Task: estimate the PBEsol on r²SCAN geometries result for interstitial silicon diffusion in TiN (space group Fm-3m) (remark: not checked against measurements).
Answer: activation energy for migration in three dimensions 2.32 eV and E_sol of Si at the highest saddle point (μ_Si = E_bulk) 10.30 eV

Task: estimate the collision-limit rate theory on ωB97M-V//ωB97X-D3(BJ) result for the gas-phase protolysis Ni(tmeda)Cl2 + N2H4 → Ni(NH2NH)(tmeda)Cl + HCl (tmeda: tetramethylethylenediamine) (remark: this method missed its lab check on rates; no saddle was found, and the real rate may be far lower; a ground state's spin is unsure).
Answer: common logarithm of an upper bound on the second-order rate coefficient in cm³ molecule⁻¹ s⁻¹ at 100 °C in the infinite-pressure limit -29.3, common logarithm of an upper bound on the second-order rate coefficient in cm³ molecule⁻¹ s⁻¹ at 200 °C in the infinite-pressure limit -25.3, common logarithm of an upper bound on the second-order rate coefficient in cm³ molecule⁻¹ s⁻¹ at 300 °C in the infinite-pressure limit -22.6 and common logarithm of an upper bound on the second-order rate coefficient in cm³ molecule⁻¹ s⁻¹ at 400 °C in the infinite-pressure limit -20.7

Q: What does B2GP-PLYP-D3(BJ)//ωB97X-D3(BJ) give for the gas-phase dissociative electron attachment e⁻ + Bi(OH)2 → Bi(OH) + OH⁻ (remark: not checked against measurements)?
A: The 0 K thermochemical threshold energy is 0.98 eV.

Task: estimate the CCSD(T)//PBE0-D3(BJ) result for the gas-phase reaction SiH3(OMe) → SiH4 + HCHO (remark: not checked against measurements).
Answer: H_TS − H_reactants at 298 K, single step 315.6 kJ/mol

Task: estimate the r²SCAN + one-dimensional multiphonon theory with HSE06 coupling result for Au on Hf's site in monoclinic HfO2 (space group P21/c) (net spin 0 μB at charge -1 and 1 μB at charge -2) (remark: the host also self-traps holes; other routes probably dominate; such values missed their lab check badly, and real capture can be far faster).
Answer: hole trapping cross-section at 300 K, direct multiphonon mechanism, trap charge -2 before capture 3.1e-20 cm²

Q: What does rev-vdW-DF2 give for Al(CH3)2Cl adsorbed on NiAl(110) exposing both Al and Ni atoms (remark: this method missed its lab check)?
A: The energy of adsorption (negative = exothermic) is -1.16 eV and the ΔE_f [Al(s), CH4(g), HCl(g), H2(g) reference] is -1.01 eV.

Q: What does r²SCAN ΔSCF on r²SCAN+rVV10 geometries give for a surface O atom (bonded to 2 H and Zr; donating an H bond to S; 0.5 Å above the adsorbate-free surface's top heavy atom) beside reacted HexSH (split into C6H13S (on Zr) and H (on O)) on hydroxylated m-ZrO2(-111) at a bridging OH coverage of 4.5 nm⁻² (adsorbed at a surface density of 0.75 × 10¹⁴ per cm²) (remark: its lab check passed, but had no case like this; other products may be lower)?
A: The O 1s binding energy (referenced to the vacuum level of the adsorbate-free surface, calibrated to one measured line) is 537.92 eV, the O 1s BE shift from the substrate signal is 3.26 eV, the initial-state contribution to the substrate-referenced oxygen 1s binding-energy shift is 1.70 eV and the final-state contribution to the O 1s core-level shift relative to the substrate peak is 1.56 eV.

Task: estimate the optB88-vdW//r²SCAN+rVV10 result for bis(cyclopentadienyl)ruthenium adsorbed on a full inhibitor layer of acetylacetone (enol) (bound by Hacac → C5H7O2* + ½ H2; 2.5 per nm²) on pristine Ru(0001) (1.57 nm² supercell) (remark: not checked against measurements).
Answer: molecular adsorption energy (negative if bound) -0.94 eV

Q: What does dielectric-dependent range-separated hybrid r²SCAN give for Sb adatom on freestanding monolayer 1T-SnS2 (remark: such values missed their lab check)?
A: The trap level E_t − E_v (2+/1+) is 1.20 eV, the trap depth E_c − E_t (2+/1+) is 2.39 eV, the Fermi-level position of the +2/+1 charge-state transition, with the vacuum level as zero is -6.83 eV, the trap level E_t − E_v (0/1−) is 3.06 eV, the trap depth E_c − E_t (0/1−) is 0.52 eV and the Fermi-level position of the 0/-1 charge-state transition, with the vacuum level as zero is -4.97 eV.

Task: estimate the rev-vdW-DF2 result for CF adsorbed on Co(0001).
Answer: d_min(C–Co), adsorbate C to surface Co 1.86 Å and internal C-F bond length of the adsorbate 1.33 Å

Q: What does r²SCAN on HSE06 geometries give for O on C's site next to a vacancy of Si in 3C-SiC (space group F-43m) (3C polytype, charge 0, spin 1, about C3v symmetry, nucleus: Si with 4 C at 1.88 to 1.89 Å, 4.66 Å from the atom with the most spin, mean of 6 alike)?
A: The ∫(ρ↑ − ρ↓) dV over the atom's Voronoi cell is 0.004 electrons.

Q: What does GGA-PBEsol give for non-polar orthorhombic (Pbcn) HfO2 with Sn on 3.12% of the cation sites and uncompensated vacancies on 3.12% of the O sites (0 GPa, Hf31SnO62 quasirandom supercell, single configuration) (remark: not checked against measurements)?
A: The calculated energy gap (counting any defect levels) is 1.80 eV.

Q: What does LAK ΔSCF on r²SCAN geometries give for an O atom (neighbours Ga at 1.86 Å (which has 4 O), Ga at 1.86 Å (4 O), Zn at 2.06 Å (4 O); 2.3 Å from the defect) at an O vacancy (charge +2; the missing O was bonded to 1 In, 1 Ga and 1 Zn; nearest metals Ga at 2.3 Å, Zn at 2.4 Å, In at 2.5 Å, Ga at 2.7 Å and Zn at 3.2 Å) in amorphous mixed oxide of indium, gallium and zinc in the atomic proportions 1:3:6 (remark: not checked against measurements; a learned potential made the glass; without the cell's charged background, about 0.2 eV higher per unit of positive charge)?
A: The oxygen 1s core-level binding energy minus its mean value in the film without defects is 0.17 eV.

Task: estimate the HSE06-D3//r²SCAN+rVV10 result for acetylacetone (enol) adsorbed on hydroxylated α-Al2O3(0001), with 15.3 bridging OH per nm² (associative (non-dissociative) adsorption at 0.73 nm⁻²) (remark: not checked against measurements).
Answer: adsorption energy, defined as E(adsorbate/surface) − E(surface) − E(free adsorbate) -0.87 eV

Q: What does r²SCAN ΔSCF give for the nitrogen–chlorine complex (N_S–Cl_S) in 2H-WS2 (space group P6_3/mmc) (2H polytype, at the measured lattice, charge 0, atom: W with 1 N at 2.01 Å, 4 S at 2.39 to 2.40 Å and 1 Cl at 2.52 Å, 2.0 Å from the defect) (remark: such values missed their lab check, which had only other elements)?
A: The ΔBE(W 4f) vs. defect-free bulk is 0.28 eV, the initial-state component of the tungsten 4f XPS chemical shift, referenced to the defect-free host is 0.28 eV and the final-state contribution to the W 4f core-level shift relative to the perfect crystal is 0.00 eV.

Q: What does rev-vdW-DF2 give for atomic Si adsorbed on Mo/Si-terminated tetragonal MoSi2(110)?
A: The q_ads (Bader) is 0.07 e, the change in work function due to adsorption of one adsorbate per 1.25 nm² is 0.16 eV and the upper end of the adsorbate's harmonic vibrational spectrum is 332 1/cm.

Q: What does optB88-vdW//rev-vdW-DF2 give for H2 adsorbed on Mo(110) with an Cl precoverage of 8.9 nm⁻² (surface cell area 1.12 nm²) (remark: a rough estimate, and no saddle)?
A: The penetration energy of the molecule through the preadsorbed layer vs. gas phase is 0.53 eV.

Task: estimate the GGA-PBEsol result for the band of the Si-O stretch of OH bonded to Si (mixed with the motion of the slab's own bonds; Si-O stretch of O bonded to Hf and Si; one mode per cell) at the reacting site before the step O-H* + (O)2HfCl2* → (O)3HfCl* + HCl (earlier: HfCl4 binds at O-H and loses Cl as HCl, then the grafted group loses Cl as HCl to another O-H) on amorphous SiO2 with 4.1 OH per nm² (1.5 nm² cell) (remark: such values missed their lab check in r2SCAN+rVV10; one small patch, and a learned potential made the glass).
Answer: harmonic frequency ω 989 1/cm

Q: What does ωB97X-D3(BJ) give for gaseous TeF2 (name: tellurium difluoride)?
A: The Hirshfeld atomic charge of Te is 0.42 e and the Hirshfeld partial charge on each fluorine atom is -0.21 e.

Q: What does r²SCAN give for the extrinsic stacking fault (ESF) on (111) in ZnSe (space group F-43m) (remark: not checked against measurements)?
A: The fault energy per unit area is 18.6 mJ/m² and the unrelaxed fault energy is 19.0 mJ/m².

Q: What does PBEsol on HSE06 geometries give for an interstitial carbon atom in β-Si3N4 (space group P6_3/m) (charge 0, spin 1, about Cs symmetry, nucleus: Si with 3 N at 1.72 to 1.73 Å and 1 C at 1.86 Å, 2.55 Å from the atom with the most spin, mean of 2 alike) (remark: the isotropic part lacks core polarization)?
A: The Fermi-contact hyperfine coupling a for silicon-29 is -82.8 MHz and the ²⁹Si anisotropic HFCC A_aniso (A∥ = A_iso + 2A_aniso) is -4.92 MHz.

Task: estimate the r²SCAN+rVV10 result for ZrO2:Sr (Pca2₁, 3.12% cation-site substitution, 1.56% of O sites vacant for charge balance) (+2% biaxial strain relative to the polar phase's (111) plane, lowest-energy orientation for this phase, one Zr31SrO63 SQS cell).
Answer: Bader charge of Sr (average) 1.59 e, Bader charge of Zr (average) 2.69 e and Bader charge of O (average) -1.35 e

Q: What does GGA-PBEsol give for cation-deficient wurtzite AlN with 2.08% of cation sites vacant to compensate Si on 6.25% of cation sites ((0001) growth plane, 0% biaxial strain, disorder represented by a single quasi-random Al44Si3N48 supercell) (remark: not checked against measurements)?
A: The unit-cell dimension a is 3.104 Å and the unit-cell parameter c is 4.976 Å.

Q: What does r²SCAN+rVV10 give for gallium-doped wurtzite Al0.75Sc0.25N (16.7% of cation sites) ((0001) epitaxial film, +2% biaxial strain, alloy modeled by one Al28Sc12Ga8N48 SQS, polarization reversal of 48 formula units along the lowest path found without constraints) (remark: not checked against measurements)?
A: The polarization switching barrier is 64.2 meV per formula unit.